First-principles data

Within GGA-PBEsol, NiIn3 [Immm] is found to have a crystal density of 8.161 g cm⁻³, an average nearest-neighbor distance of 2.688 angstrom, a cell length a of 2.982 angstrom, a lattice constant b of 4.335 angstrom, a c of 12.69 angstrom and a Ni-site bond length averaged over the 10 nearest neighbours of 2.747 angstrom. Within GGA-PBEsol, GeO2 [P63/mmc] (remark: doubtful) is found to have an average nearest-neighbor distance of 1.735 angstrom, a cell length a of 5.668 angstrom, a c of 9.255 angstrom and a Ge-site bond length averaged over the 4 nearest neighbours of 1.735 angstrom. ordered Ge₀.₇₅Si₀.₂₅O₂ [R3̄] (+2.4% biaxial strain in the (0001) plane) was studied in GGA-PBEsol (remark: without LO-TO splitting), where its highest Γ-point phonon frequency equals 709 cm^-1. Within PW91, Ca₂RuNbO₆ [P4/mmm] is found to have a DOS within ~0.2 eV of EF of 0.236 states/eV per atom and a highest spin moment of any atom of 0.843 μ_B. Within r²SCAN, spinel Y₂CdS₄ [Fd3̄m] (at 1.5 GPa) is found to have a lowest q = 0 optical phonon frequency ν_opt (minus sign if imaginary) of 57.65 cm^-1, an ε∞ (isotropic average) of 5.566, an isotropically averaged refractive index n(λ → ∞) of 2.359 and a ne − no of 0.000. Within GGA-PBE, InBa₂NbO₆ [P4/mmm] (remark: doubtful: the gap is so narrow that the bands may be crossed or inverted) is found to have a theoretical minimum direct band gap of 1.485 eV. An isolated sheet of NbWSe₃S was studied in SCAN, where its DOS within ~0.2 eV of EF equals 0.575 states/eV per atom. ordered Ge₀.₂₅Si₀.₇₅ [P3m1] (-2% biaxial strain in the (10-10) plane) was studied in DFT-LDA, where its volume equals 19 Å3/atom. 2H-SiC [P6₃mc] (started as wurtzite) was studied in EDIP (force field), where its elastic modulus C44 equals 142.2 GPa and its energy relative to the P63mc phase equals 0.00 meV/atom. Fe₂IrNi₅ [I4/mmm] (at 16 GPa) was studied in revTPSS, where its DOS within ~0.2 eV of EF equals 0.786 states/eV per atom, its spin polarisation of the electronic states near the Fermi level equals -33.43 % and its highest spin moment of any atom equals 2.853 μ_B. SrSnO₃ [R3̄] (-2% uniaxial strain along [0001]) was studied in GGA-PBEsol, where its strain energy per atom equals 2.369 meV/atom and its tension-positive uniaxial stress equals -2.401 GPa. Within GGA-PBEsol, PbSnTi₂O₆ [P4/mmm] (on the lattice of PbSnZr2O6) is found to have a theoretical minimum direct band gap of 1.459 eV.